DFT results

- substitutional Al (Si site) at the (011) twin boundary of NiSi in the MnP structure, 1.51 solute atoms per nm²: GGA-PBEsol (remark: not checked against measurements; the solute's site lies off the boundary plane) segregation energy from the same sort of site in bulk NiSi (negative if bound) (most stable site) 0.07 eV